Computed values

Ni2Ti2La (I4/mmm, No. 139) was studied in DFT (r2SCAN), where its magnitude of the Ti quadrupole coupling constant equals 25.6 MHz, its highest zero-field quadrupole resonance frequency of the Ti nuclei equals 5.49 MHz, its Ni-site Vzz equals -3.26 ×10²¹ V/m², its EFG asymmetry (Ni) equals 0.00, its magnitude of the Ni quadrupole coupling constant equals 12.8 MHz and its highest zero-field quadrupole resonance frequency of the Ni nuclei equals 6.38 MHz.
Within DFT (r2SCAN), PtMnSrO6 (P312, No. 149) is found to have a magnitude of the Mn quadrupole coupling constant of 5.31 MHz, a highest zero-field quadrupole resonance frequency of the Mn nuclei of 1.59 MHz, an O-site Vzz of 8.10 ×10²¹ V/m², an EFG asymmetry (O) of 0.75, a magnitude of the O quadrupole coupling constant of 5.02 MHz and a highest zero-field quadrupole resonance frequency of the O nuclei of 1.38 MHz.
Within DFT (r2SCAN), Sc2VInN (P4/mmm) is found to have a magnitude of the V quadrupole coupling constant of 11.5 MHz, a highest zero-field quadrupole resonance frequency of the V nuclei of 2.47 MHz, an In-site Vzz of -1.37 ×10²¹ V/m², an EFG asymmetry (In) of 0.00, a magnitude of the In quadrupole coupling constant of 25.5 MHz and a highest zero-field quadrupole resonance frequency of the In nuclei of 4.25 MHz.
ScCuB4 (Pbam) was studied in DFT (r2SCAN), where its magnitude of the Cu quadrupole coupling constant equals 8.23 MHz and its highest zero-field quadrupole resonance frequency of the Cu nuclei equals 4.12 MHz.
MoZnBaF7 (P21/c, No. 14) was studied in r2SCAN+U, where its magnitude of the Zn quadrupole coupling constant equals 11.9 MHz, its highest zero-field quadrupole resonance frequency of the Zn nuclei equals 3.50 MHz, its Mo-site Vzz equals -1.82 ×10²¹ V/m², its EFG asymmetry (Mo) equals 0.49, its magnitude of the Mo quadrupole coupling constant equals 0.968 MHz and its highest zero-field quadrupole resonance frequency of the Mo nuclei equals 0.278 MHz.
Ga3CoBa (Pm-3m, No. 221) was studied in DFT (r2SCAN), where its magnitude of the Ga quadrupole coupling constant equals 65.9 MHz and its highest zero-field quadrupole resonance frequency of the Ga nuclei equals 32.9 MHz.
NiK2Cl5 (I4mm, No. 107) was studied in r2SCAN+U+rVV10, where its magnitude of the Ni quadrupole coupling constant equals 3.31 MHz and its highest zero-field quadrupole resonance frequency of the Ni nuclei equals 1.66 MHz.
Within r2SCAN+rVV10, AlNSCl3 (P21/c, No. 14) is found to have a magnitude of the N quadrupole coupling constant of 2.69 MHz, a highest zero-field quadrupole resonance frequency of the N nuclei of 2.09 MHz, a S-site Vzz of 21.0 ×10²¹ V/m², an EFG asymmetry (S) of 0.79, a magnitude of the S quadrupole coupling constant of 35.2 MHz and a highest zero-field quadrupole resonance frequency of the S nuclei of 19.3 MHz.
CuPbO2Cl (Cmcm, No. 63) was studied in r2SCAN+U, where its magnitude of the Cl quadrupole coupling constant equals 3.17 MHz and its highest zero-field quadrupole resonance frequency of the Cl nuclei equals 1.67 MHz.
inverse trirutile MoCr2O6 was studied in r2SCAN+U, where its magnitude of the Mo quadrupole coupling constant equals 1.52 MHz and its highest zero-field quadrupole resonance frequency of the Mo nuclei equals 0.411 MHz.
Within DFT (r2SCAN), Pd6Sr2BP (R-3m, No. 166) is found to have a magnitude of the B quadrupole coupling constant of 0.277 MHz, a highest zero-field quadrupole resonance frequency of the B nuclei of 0.139 MHz, a P-site Vzz of -3.42 ×10²¹ V/m² and an EFG asymmetry (P) of 0.00.
Pd3MgCa4 (I4/mcm, No. 140) was studied in DFT (r2SCAN), where its magnitude of the Mg quadrupole coupling constant equals 1.62 MHz and its highest zero-field quadrupole resonance frequency of the Mg nuclei equals 0.486 MHz.